When a Zn atom (neighbours O at 1.88, 2.00 and 2.08 Å; H at 1.62 Å; nearest metal In at 2.82 Å; 1.62 Å from the defect) at interstitial H (charge -1; as H on metal; nearest metals Zn at 1.6 Å, In at 1.9 Å, Zn at 2.4 Å, Zn at 2.5 Å and Ga at 2.9 Å) in amorphous In-Ga-Zn oxide (In:Ga:Zn = 2:1:3) is calculated with r²SCAN (remark: not checked against measurements; a learned potential made the glass; usually not the lowest form at this charge; without the cell's charged background, about 0.2 eV higher per unit of positive charge; with the core hole its sign may differ), the initial-state zinc 1s core-electron binding energy minus its mean value in the film without defects is 0.78 eV and the Zn 1s BE shift (initial state only, same atom, defective minus pristine) is 0.50 eV.
We ran r²SCAN on a Zn atom (bonded to 4 O; 3.69 Å from the defect) at an O vacancy holding two H (charge 0; as two H on metals; the missing O was bonded to 2 Ga and 1 Zn; nearest metals Ga at 1.8 Å, Zn at 2.0 Å, Ga at 2.8 Å, Zn at 3.2 Å and Zn at 3.3 Å) in amorphous GaZnO_x (Ga/Zn = 1/5) (remark: not checked against measurements; a learned potential made the glass; includes a lasting rearrangement of the glass; with the core hole its sign may differ) and found that its initial-state zinc 1s core-electron binding energy minus its mean value in the film without defects is -0.59 eV and its Zn 1s BE shift (initial state only, same atom, defective minus pristine) is -0.14 eV.
When a Zn atom (neighbours O at 2.02, 2.04, 2.14 and 2.38 Å; H at 1.65 Å; nearest metal Ga at 2.82 Å; 1.65 Å from the defect) at an O vacancy with one H 2.3 Å away (charge -1; as H on metal; the missing O was bonded to 2 In and 1 Ga; the metals nearest to the vacant site are Ga at 1.4 Å, In at 1.8 Å, In at 2.2 Å, Ga at 3.3 Å and Zn at 3.5 Å) in amorphous InGaZnO4 (cooled at 3 K/ps) is calculated with r²SCAN (remark: not checked against measurements; a learned potential made the glass; metals trap two of the electrons, and in HSE06 such forms are almost never as stable as charge +1; without the cell's charged background, about 0.2 eV higher per unit of positive charge; with the core hole its sign may differ), the initial-state zinc 1s core-electron binding energy minus its mean value in the film without defects is 0.25 eV and the Zn 1s BE shift (initial state only, same atom, defective minus pristine) is -0.13 eV.
When a Zn atom (bonded to 4 O; 3.03 Å from the defect) at an O vacancy (charge +2; the missing O was bonded to 4 Zn; nearest metals Zn at 2.5 Å, Zn at 2.6 Å, Zn at 2.6 Å, Zn at 2.9 Å and Zn at 3.0 Å) in a-In–Ga–Zn–O with cation ratio In:Ga:Zn = 5:1:6 is calculated with r²SCAN (remark: not checked against measurements; a learned potential made the glass; without the cell's charged background, about 0.2 eV higher per unit of positive charge; with the core hole its sign may differ), the initial-state zinc 1s core-electron binding energy minus its mean value in the film without defects is 0.16 eV and the Zn 1s BE shift (initial state only, same atom, defective minus pristine) is 0.33 eV.
We ran r²SCAN on a Zn atom (bonded to 4 O; 3.90 Å from the defect) at an O vacancy with one H 3.1 Å away (charge -1; as H on metal; the missing O was bonded to 1 In, 1 Ga and 2 Zn; the metals nearest to the vacant site are In at 1.7 Å, In at 2.1 Å, Zn at 2.2 Å, Ga at 2.7 Å and Zn at 3.2 Å) in a-In–Ga–Zn–O with cation ratio In:Ga:Zn = 1:1:2 (remark: not checked against measurements; a learned potential made the glass; metals trap two of the electrons, and in HSE06 such forms are almost never as stable as charge +1; includes a lasting rearrangement of the glass; without the cell's charged background, about 0.2 eV higher per unit of positive charge; with the core hole its sign may differ) and found that its initial-state zinc 1s core-electron binding energy minus its mean value in the film without defects is 0.09 eV and its Zn 1s BE shift (initial state only, same atom, defective minus pristine) is -0.01 eV.
We ran r²SCAN on a Zn atom (bonded to 5 O; 3.78 Å from the defect) at interstitial H (charge -1; as H on metal; nearest metals Zn at 1.7 Å, In at 1.9 Å, Zn at 2.6 Å, In at 3.2 Å and In at 3.3 Å) in a-In–Ga–Zn–O with cation ratio In:Ga:Zn = 5:1:3 (remark: not checked against measurements; a learned potential made the glass; usually not the lowest form at this charge; includes a lasting rearrangement of the glass; without the cell's charged background, about 0.2 eV higher per unit of positive charge; with the core hole its sign may differ) and found that its initial-state zinc 1s core-electron binding energy minus its mean value in the film without defects is -0.14 eV and its Zn 1s BE shift (initial state only, same atom, defective minus pristine) is -0.15 eV.
When a Zn atom (bonded to 4 O; 2.75 Å from the defect) (the lower in shift of 2 such) at interstitial H (charge -1; as a hydroxyl; nearest metals Zn at 2.4 Å, Zn at 2.4 Å, Zn at 2.7 Å, Zn at 2.8 Å and Zn at 2.9 Å) in amorphous In-Zn oxide (In:Zn = 1:3) is calculated with r²SCAN (remark: not checked against measurements; a learned potential made the glass; it may ionize in a larger cell; metals trap two of the electrons, and in HSE06 such forms are almost never as stable as charge +1; includes a lasting rearrangement of the glass; without the cell's charged background, about 0.2 eV higher per unit of positive charge; with the core hole its sign may differ), the initial-state zinc 1s core-electron binding energy minus its mean value in the film without defects is -0.20 eV and the Zn 1s BE shift (initial state only, same atom, defective minus pristine) is -0.27 eV.
When a Zn atom (bonded to 5 O; to 4 O without the defect; 3.45 Å from the defect) at an O vacancy with one H 4.6 Å away (charge -1; as H on metal; the missing O was bonded to 3 In and 1 Zn; the metals nearest to the vacant site are In at 1.7 Å, In at 2.3 Å, In at 2.5 Å, In at 2.5 Å and Zn at 3.5 Å) in amorphous InZnO_x (In/Zn = 1/1) is calculated with r²SCAN (remark: not checked against measurements; a learned potential made the glass; it may ionize in a larger cell; metals trap two of the electrons, and in HSE06 such forms are almost never as stable as charge +1; without the cell's charged background, about 0.2 eV higher per unit of positive charge; with the core hole its sign may differ), the initial-state zinc 1s core-electron binding energy minus its mean value in the film without defects is -0.81 eV and the Zn 1s BE shift (initial state only, same atom, defective minus pristine) is -0.55 eV.
We ran r²SCAN on a Zn atom (bonded to 3 O; 3.14 Å from the defect) at an O vacancy holding one H (charge -1; as H on metal; the missing O was bonded to 2 In, 1 Ga and 1 Zn; nearest metals Ga at 2.1 Å, In at 2.2 Å, Zn at 2.2 Å, In at 2.4 Å and Zn at 3.2 Å) in amorphous In-Ga-Zn oxide (In:Ga:Zn = 1:3:2) (remark: not checked against measurements; a learned potential made the glass; it may ionize in a larger cell; metals trap two of the electrons, and in HSE06 such forms are almost never as stable as charge +1; without the cell's charged background, about 0.2 eV higher per unit of positive charge; with the core hole its sign may differ) and found that its initial-state zinc 1s core-electron binding energy minus its mean value in the film without defects is 0.64 eV and its Zn 1s BE shift (initial state only, same atom, defective minus pristine) is -0.13 eV.
We ran r²SCAN on a Zn atom (bonded to 4 O; 3.07 Å from the defect) at an O vacancy holding two H (charge 0; as two H on metals; the missing O was bonded to 1 Ga and 3 Zn; nearest metals Ga at 1.8 Å, Zn at 2.1 Å, Zn at 2.2 Å, Zn at 3.1 Å and Zn at 3.2 Å) in amorphous Ga-Zn oxide (Ga:Zn = 1:2) (remark: not checked against measurements; a learned potential made the glass; includes a lasting rearrangement of the glass; with the core hole its sign may differ) and found that its initial-state zinc 1s core-electron binding energy minus its mean value in the film without defects is 0.34 eV and its Zn 1s BE shift (initial state only, same atom, defective minus pristine) is 0.29 eV.
We ran r²SCAN on a Zn atom (neighbours O at 1.98, 1.98 and 1.99 Å; H at 1.67 Å; nearest metal Zn at 3.15 Å; 1.67 Å from the defect) at an O vacancy with one H 2.4 Å away (charge -1; as H on metal; the missing O was bonded to 1 In, 1 Ga and 2 Zn; the metals nearest to the vacant site are In at 1.7 Å, In at 1.9 Å, Ga at 2.5 Å, In at 2.5 Å and In at 3.4 Å) in a-In–Ga–Zn–O with cation ratio In:Ga:Zn = 3:2:1 (remark: not checked against measurements; a learned potential made the glass; it may ionize in a larger cell; metals trap two of the electrons, and in HSE06 such forms are almost never as stable as charge +1; without the cell's charged background, about 0.2 eV higher per unit of positive charge; with the core hole its sign may differ) and found that its initial-state zinc 1s core-electron binding energy minus its mean value in the film without defects is 0.38 eV and its Zn 1s BE shift (initial state only, same atom, defective minus pristine) is 0.25 eV.
When a Zn atom (with a share of the trapped electrons; neighbours O at 1.97, 2.09 and 2.11 Å; nearest metal Zn at 2.42 Å; 1.53 Å from the defect) at an O vacancy with one H 4.2 Å away (charge -1; as H on metal; the missing O was bonded to 4 Zn; the metals nearest to the vacant site are Zn at 1.5 Å, Zn at 1.7 Å, In at 2.1 Å, Zn at 2.7 Å and Zn at 3.3 Å) in a-In–Ga–Zn–O with cation ratio In:Ga:Zn = 1:1:4 is calculated with r²SCAN (remark: not checked against measurements; a learned potential made the glass; it may ionize in a larger cell; metals trap two of the electrons, and in HSE06 such forms are almost never as stable as charge +1; without the cell's charged background, about 0.2 eV higher per unit of positive charge; with the core hole its sign may differ), the initial-state zinc 1s core-electron binding energy minus its mean value in the film without defects is 0.44 eV and the Zn 1s BE shift (initial state only, same atom, defective minus pristine) is 0.24 eV.
When a Zn atom (with a share of the trapped electrons; neighbours O at 1.96 and 2.08 Å; nearest metal Zn at 2.31 Å; 3.88 Å from the defect) at interstitial H (charge -1; as a hydroxyl; nearest metals Ga at 2.5 Å, Zn at 2.5 Å, Zn at 2.5 Å, Zn at 2.6 Å and Ga at 2.7 Å) in amorphous GaZnO_x (Ga/Zn = 2/1) is calculated with r²SCAN (remark: not checked against measurements; a learned potential made the glass; metals trap two of the electrons; includes a lasting rearrangement of the glass; without the cell's charged background, about 0.2 eV higher per unit of positive charge; with the core hole its sign may differ), the initial-state zinc 1s core-electron binding energy minus its mean value in the film without defects is 0.47 eV and the Zn 1s BE shift (initial state only, same atom, defective minus pristine) is -0.09 eV.
We ran r²SCAN on a Zn atom (bonded to 4 O; 2.34 Å from the defect) at an O vacancy holding one H (charge -1; as H on metal; the missing O was bonded to 1 In, 1 Ga and 2 Zn; nearest metals Zn at 1.5 Å, Ga at 1.7 Å, Zn at 2.0 Å, In at 2.6 Å and Ga at 3.5 Å) in a-In–Ga–Zn–O with cation ratio In:Ga:Zn = 1:3:6 (remark: not checked against measurements; a learned potential made the glass; metals trap two of the electrons, and in HSE06 such forms are almost never as stable as charge +1; without the cell's charged background, about 0.2 eV higher per unit of positive charge; with the core hole its sign may differ) and found that its initial-state zinc 1s core-electron binding energy minus its mean value in the film without defects is 0.07 eV and its Zn 1s BE shift (initial state only, same atom, defective minus pristine) is -0.07 eV.
When a Zn atom (bonded to 4 O; 3.92 Å from the defect) at an O vacancy (charge 0; the missing O was bonded to 2 In and 1 Zn; nearest metals Zn at 1.6 Å, In at 1.7 Å, In at 1.8 Å, In at 3.3 Å and Zn at 3.6 Å) in amorphous InZnO_x (In/Zn = 1/2) is calculated with r²SCAN (remark: not checked against measurements; a learned potential made the glass; with the core hole its sign may differ), the initial-state zinc 1s core-electron binding energy minus its mean value in the film without defects is 0.20 eV and the Zn 1s BE shift (initial state only, same atom, defective minus pristine) is 0.07 eV.
We ran r²SCAN on a Zn atom (neighbours O at 1.96, 2.01, 2.02 and 2.03 Å; nearest metal Zn at 2.80 Å; 1.61 Å from the defect) at an O vacancy (charge +2; the missing O was bonded to 2 Ga and 1 Zn; nearest metals Zn at 1.6 Å, Ga at 2.2 Å, Ga at 2.6 Å, Zn at 3.2 Å and Ga at 3.3 Å) in amorphous GaZnO_x (Ga/Zn = 1/1) (remark: not checked against measurements; a learned potential made the glass; includes a lasting rearrangement of the glass; without the cell's charged background, about 0.2 eV higher per unit of positive charge; with the core hole its sign may differ) and found that its initial-state zinc 1s core-electron binding energy minus its mean value in the film without defects is 0.67 eV and its Zn 1s BE shift (initial state only, same atom, defective minus pristine) is 0.51 eV.
When a Zn atom (bonded to 4 O; 3.74 Å from the defect) at interstitial H (charge -1; as a hydroxyl; nearest metals Ga at 2.3 Å, Zn at 2.5 Å, In at 2.6 Å, In at 2.8 Å and Zn at 2.8 Å) in a-In–Ga–Zn–O with cation ratio In:Ga:Zn = 3:1:2 is calculated with r²SCAN (remark: not checked against measurements; a learned potential made the glass; it may ionize in a larger cell; metals trap two of the electrons, and in HSE06 such forms are almost never as stable as charge +1; without the cell's charged background, about 0.2 eV higher per unit of positive charge; with the core hole its sign may differ), the initial-state zinc 1s core-electron binding energy minus its mean value in the film without defects is 0.41 eV and the Zn 1s BE shift (initial state only, same atom, defective minus pristine) is 0.00 eV.
When a Zn atom (neighbours O at 1.94, 1.96, 2.00 and 2.03 Å; nearest metal Zn at 2.74 Å) in amorphous InZnO_x (In/Zn = 2/1) (defect-free, melt-quenched sample 8) is calculated with r²SCAN (remark: not checked against measurements; a learned potential made the glass), the initial-state zinc 1s core-electron binding energy minus its mean value in the film without defects is -0.46 eV.
We ran r²SCAN on a Zn atom (bonded to 4 O; 2.49 Å from the defect) at interstitial H (charge -1; as a hydroxyl; nearest metals Zn at 2.5 Å, Zn at 2.5 Å, Ga at 2.6 Å, Ga at 2.6 Å and Ga at 2.9 Å) in a-In–Ga–Zn–O with cation ratio In:Ga:Zn = 1:2:1 (remark: not checked against measurements; a learned potential made the glass; metals trap two of the electrons, and in HSE06 such forms are almost never as stable as charge +1; includes a lasting rearrangement of the glass; without the cell's charged background, about 0.2 eV higher per unit of positive charge; with the core hole its sign may differ) and found that its initial-state zinc 1s core-electron binding energy minus its mean value in the film without defects is -0.50 eV and its Zn 1s BE shift (initial state only, same atom, defective minus pristine) is -0.43 eV.
When a Zn atom (bonded to 4 O; 3.71 Å from the defect) at interstitial H (charge -1; as a hydroxyl; nearest metals Zn at 2.5 Å, Zn at 2.5 Å, Zn at 2.6 Å, Zn at 2.7 Å and In at 2.9 Å) in amorphous In-Zn oxide (In:Zn = 1:5) is calculated with r²SCAN (remark: not checked against measurements; a learned potential made the glass; it may ionize in a larger cell; metals trap two of the electrons, and in HSE06 such forms are almost never as stable as charge +1; includes a lasting rearrangement of the glass; without the cell's charged background, about 0.2 eV higher per unit of positive charge; with the core hole its sign may differ), the initial-state zinc 1s core-electron binding energy minus its mean value in the film without defects is -0.04 eV and the Zn 1s BE shift (initial state only, same atom, defective minus pristine) is 0.00 eV.
When a Zn atom (bonded to 4 O and 1 H; to 4 O without the defect; 1.85 Å from the defect) at interstitial H (charge -1; as H on metal; nearest metals In at 1.8 Å, Zn at 1.9 Å, In at 2.8 Å, Zn at 2.9 Å and In at 2.9 Å) in amorphous InZnO_x (In/Zn = 5/1) is calculated with r²SCAN (remark: not checked against measurements; a learned potential made the glass; usually not the lowest form at this charge; without the cell's charged background, about 0.2 eV higher per unit of positive charge; with the core hole its sign may differ), the initial-state zinc 1s core-electron binding energy minus its mean value in the film without defects is 0.35 eV and the Zn 1s BE shift (initial state only, same atom, defective minus pristine) is 0.16 eV.
We ran r²SCAN on a Zn atom (bonded to 4 O; 3.41 Å from the defect) at an O vacancy (charge +2; the missing O was bonded to 4 In; nearest metals In at 2.1 Å, In at 2.2 Å, In at 2.5 Å, In at 2.6 Å and Zn at 3.4 Å) in a-In–Ga–Zn–O with cation ratio In:Ga:Zn = 10:1:1 (remark: not checked against measurements; a learned potential made the glass; without the cell's charged background, about 0.2 eV higher per unit of positive charge; with the core hole its sign may differ) and found that its initial-state zinc 1s core-electron binding energy minus its mean value in the film without defects is -0.11 eV and its Zn 1s BE shift (initial state only, same atom, defective minus pristine) is 0.18 eV.
When a Zn atom (bonded to 6 O; 2.56 Å from the defect) at interstitial H (charge +1; as a hydroxyl; nearest metals In at 2.4 Å, Zn at 2.5 Å, Zn at 2.6 Å, In at 2.6 Å and In at 2.6 Å) in a-In–Ga–Zn–O with cation ratio In:Ga:Zn = 3:1:1 is calculated with r²SCAN (remark: not checked against measurements; a learned potential made the glass; without the cell's charged background, about 0.2 eV higher per unit of positive charge; with the core hole its sign may differ), the initial-state zinc 1s core-electron binding energy minus its mean value in the film without defects is -0.01 eV and the Zn 1s BE shift (initial state only, same atom, defective minus pristine) is 0.10 eV.
When a Zn atom (bonded to 4 O; 3.48 Å from the defect) at an O vacancy with one H 2.9 Å away (charge -1; as H on metal; the missing O was bonded to 2 Ga and 1 Zn; the metals nearest to the vacant site are In at 2.1 Å, In at 2.1 Å, Zn at 2.2 Å, Zn at 3.3 Å and Ga at 3.4 Å) in a-In–Ga–Zn–O with cation ratio In:Ga:Zn = 2:1:2 is calculated with r²SCAN (remark: not checked against measurements; a learned potential made the glass; it may ionize in a larger cell; metals trap two of the electrons, and in HSE06 such forms are almost never as stable as charge +1; includes a lasting rearrangement of the glass; without the cell's charged background, about 0.2 eV higher per unit of positive charge; with the core hole its sign may differ), the initial-state zinc 1s core-electron binding energy minus its mean value in the film without defects is 0.05 eV and the Zn 1s BE shift (initial state only, same atom, defective minus pristine) is 0.03 eV.
We ran r²SCAN on a Zn atom (neighbours O at 1.92, 2.00, 2.04 and 2.12 Å; nearest metal Ga at 3.08 Å; 2.84 Å from the defect) at interstitial H (charge +1; as a hydroxyl; nearest metals Ga at 2.3 Å, Zn at 2.4 Å, Zn at 2.8 Å, Ga at 3.0 Å and Ga at 3.3 Å) in amorphous GaZnO_x (Ga/Zn = 5/1) (remark: not checked against measurements; a learned potential made the glass; without the cell's charged background, about 0.2 eV higher per unit of positive charge; with the core hole its sign may differ) and found that its initial-state zinc 1s core-electron binding energy minus its mean value in the film without defects is 0.67 eV and its Zn 1s BE shift (initial state only, same atom, defective minus pristine) is 0.59 eV.
We ran r²SCAN on a Zn atom (bonded to 3 O; to 4 O without the defect; 2.52 Å from the defect) at an O vacancy holding one H (charge +1; as H on metal; the missing O was bonded to 3 In and 1 Zn; nearest metals In at 2.2 Å, In at 2.3 Å, Zn at 2.5 Å, In at 2.6 Å and Ga at 3.3 Å) in a-In–Ga–Zn–O with cation ratio In:Ga:Zn = 4:1:1 (remark: not checked against measurements; a learned potential made the glass; without the cell's charged background, about 0.2 eV higher per unit of positive charge; with the core hole its sign may differ) and found that its initial-state zinc 1s core-electron binding energy minus its mean value in the film without defects is 0.60 eV and its Zn 1s BE shift (initial state only, same atom, defective minus pristine) is 0.92 eV.